Simulation summary

At the r2SCAN level, Sr5(O2)(PO4)3 [P63/m] (at 300 K) shows a median free path (heat carriers) of 14 nm, a median speed (heat carriers) of 2.9 km/s and a median lifetime (heat carriers) of 5.1 ps.
At the r2SCAN level, SrMnPF [P4/nmm] (at T = 600 K) shows a median free path (heat carriers) of 15 nm, a median speed (heat carriers) of 2.6 km/s and a median lifetime (heat carriers) of 5.1 ps.
According to r2SCAN, B20 RhSn (at T = 300 K) has a median free path (heat carriers) of 11 nm, a median speed (heat carriers) of 2.1 km/s and a median lifetime (heat carriers) of 5.4 ps.
According to r2SCAN, ZnAl2Se4 (zinc aluminum selenide) [I-4] (at T = 300 K) has a median free path (heat carriers) of 120 nm, a median speed (heat carriers) of 2.4 km/s and a median lifetime (heat carriers) of 47 ps.
According to r2SCAN, luzonite-type In0.25Ga0.75P [P-43m] (at T = 600 K) has a median free path (heat carriers) of 240 nm, a median speed (heat carriers) of 2.9 km/s and a median lifetime (heat carriers) of 88 ps.
At the r2SCAN+U level, brannerite-type manganese metavanadate (at T = 300 K) shows a median free path (heat carriers) of 4.3 nm, a median speed (heat carriers) of 3.1 km/s and a median lifetime (heat carriers) of 1.6 ps.
At the r2SCAN level, ordered In0.125Ga0.875N [Cm] (at T = 600 K) shows a median free path (heat carriers) of 170 nm, a median speed (heat carriers) of 3.7 km/s and a median lifetime (heat carriers) of 38 ps.
At the r2SCAN+rVV10 level, BaV2O2F8 [P-1] (at 600 K) shows a median free path (heat carriers) of 4.0 nm, a median speed (heat carriers) of 2.3 km/s and a median lifetime (heat carriers) of 1.7 ps.
According to r2SCAN+U, NiIrTeO6 [P-31c] (at T = 600 K) has a median free path (heat carriers) of 20 nm, a median speed (heat carriers) of 2.9 km/s and a median lifetime (heat carriers) of 6.0 ps.
According to r2SCAN, Cu3Au-type TiIr3 (at T = 600 K) has a median free path (heat carriers) of 22 nm, a median speed (heat carriers) of 2.6 km/s and a median lifetime (heat carriers) of 7.2 ps.
According to r2SCAN, LaZn2PN4 [I-42m] (at T = 600 K) has a median free path (heat carriers) of 26 nm, a median speed (heat carriers) of 3.4 km/s and a median lifetime (heat carriers) of 6.5 ps.
According to r2SCAN+U, MnV2TeO7 [P-1] (at T = 600 K) has a median free path (heat carriers) of 23 nm, a median speed (heat carriers) of 2.7 km/s and a median lifetime (heat carriers) of 7.1 ps.
At the r2SCAN+U level, MgMn2SnO6 [R3] (at 300 K) shows a median free path (heat carriers) of 60 nm, a median speed (heat carriers) of 3.7 km/s and a median lifetime (heat carriers) of 12 ps.
At the r2SCAN level, BaRuIrO6 [P312] (at T = 300 K) shows a median free path (heat carriers) of 17 nm, a median speed (heat carriers) of 2.3 km/s and a median lifetime (heat carriers) of 8.5 ps.
At the r2SCAN level, PdAs2O6 [P-31m] (at 600 K) shows a median free path (heat carriers) of 32 nm, a median speed (heat carriers) of 3.6 km/s and a median lifetime (heat carriers) of 8.3 ps.
At the r2SCAN+rVV10 level, Yb(OH)2Cl [Pnma] (at T = 300 K) shows a median free path (heat carriers) of 21 nm, a median speed (heat carriers) of 2.2 km/s and a median lifetime (heat carriers) of 8.4 ps.
At the r2SCAN level, KH (potassium hydride) [Fm-3m] (at T = 300 K) shows a median free path (heat carriers) of 28 nm, a median speed (heat carriers) of 2.2 km/s and a median lifetime (heat carriers) of 12 ps.
According to r2SCAN, monoclinic LiYO2 (at T = 600 K) has a median free path (heat carriers) of 14 nm, a median speed (heat carriers) of 3.2 km/s and a median lifetime (heat carriers) of 4.1 ps.
At the r2SCAN level, Lu2GeO5 [C2/c] (at 300 K) shows a median free path (heat carriers) of 21 nm, a median speed (heat carriers) of 2.2 km/s and a median lifetime (heat carriers) of 8.5 ps.
At the r2SCAN level, RuSi4P4 [P1] (at T = 600 K) shows a median free path (heat carriers) of 88 nm, a median speed (heat carriers) of 4.4 km/s and a median lifetime (heat carriers) of 19 ps.
According to r2SCAN+U, barbosalite (Fe3(PO4)2(OH)2) (at T = 600 K) has a median free path (heat carriers) of 4.6 nm, a median speed (heat carriers) of 3.1 km/s and a median lifetime (heat carriers) of 1.3 ps.
According to r2SCAN+U, Sr2FeO3 [Immm] (at 600 K) has a median free path (heat carriers) of 10 nm, a median speed (heat carriers) of 3.2 km/s and a median lifetime (heat carriers) of 2.8 ps.
According to r2SCAN, YWN3 [Cmcm] (at T = 300 K) has a median free path (heat carriers) of 57 nm, a median speed (heat carriers) of 3.0 km/s and a median lifetime (heat carriers) of 18 ps.
According to r2SCAN+U, monoclinic FeNbO4 [P2/c] (at 300 K) has a median free path (heat carriers) of 27 nm, a median speed (heat carriers) of 3.4 km/s and a median lifetime (heat carriers) of 6.8 ps.